an independent-particle absorption spectrum (r2SCAN+rVV10, shifted to HSE06's gap) predicts that Cs3SbS3 (space group P2_13) (gap: HSE06, wavelength: 589, thickness: 500) has a spread of the onset of absorption between polarisations of 0.00 eV, an absorption coefficient at 589 nm of 0.00 per μm and a birefringence at 589 nm of 0.000.
r2SCAN with independent particles and HSE06's gap gives ZnSO4 (space group I-4) (gap: HSE06, wavelength: 589, thickness: 500) a spread of the onset of absorption between polarisations of 0.03 eV, an absorption coefficient at 589 nm of 0.00 per μm, an electronic permittivity by independent particles of 2.35 and a Abbe number of 74.6.
r2SCAN with independent particles and r2SCAN's gap gives La2YMn3P3O3 (space group Pmmn) (gap: own, wavelength: 589, thickness: 500) a spread of the onset of absorption between polarisations of 0.20 eV, an absorption coefficient at 589 nm of 26.12 per μm, a limiting solar efficiency of a film 500 nm thick of 21.1 % and an electronic permittivity by independent particles of 9.63.
r2SCAN+rVV10 with independent particles and HSE06's gap gives Zr2IBr3 (space group P3m1) (gap: HSE06, wavelength: 589, thickness: 500) a spread of the onset of absorption between polarisations of 0.18 eV, an absorption coefficient at 589 nm of 34.59 per μm, a limiting solar efficiency of a film 500 nm thick of 8.7 % and an electronic permittivity by independent particles of 9.68.